DFT-PBEsol predicts that the (11-20) surface of Ru3Ir3Co (space group R3m) (4.0 Å film) has an E_vac − EF of 4.7 eV.